DFT results

DFT (r2SCAN) run on rhombohedral Ba6Pt2Se (barium platinum selenide) (space group R3) finished: N_5d(EF) of Ba in states/(eV·Ba atom) = 0.76, N_5d(EF) of Pt in states/(eV·Pt atom) = 0.063, N_4p(EF) of Se in states/(eV·Se atom) = 0.14
DFT (r2SCAN) run on orthorhombic Ti6InGe (titanium indium germanide) (space group Amm2) finished: N_3d(EF) of Ti in states/(eV·Ti atom) = 0.95, N_5s(EF) of In in states/(eV·In atom) = 0.009, N_5p(EF) of In in states/(eV·In atom) = 0.32, N_4s(EF) of Ge in states/(eV·Ge atom) = 0.010, N_4p(EF) of Ge in states/(eV·Ge atom) = 0.16
DFT (r2SCAN) run on La3NiAg (space group C2/m) finished: N_5d(EF) of La in states/(eV·La atom) = 0.92, N_4f(EF) of La in states/(eV·La atom) = 0.089, N_3d(EF) of Ni in states/(eV·Ni atom) = 0.27, N_4d(EF) of Ag in states/(eV·Ag atom) = 0.040
DFT (r2SCAN) run on monoclinic ordered RhSb0.25As0.75 (space group Pm) finished: N_4d(EF) of Rh in states/(eV·Rh atom) = 0.56, N_5s(EF) of Sb in states/(eV·Sb atom) = 0.054, N_5p(EF) of Sb in states/(eV·Sb atom) = 0.19, N_4s(EF) of As in states/(eV·As atom) = 0.084, N_4p(EF) of As in states/(eV·As atom) = 0.23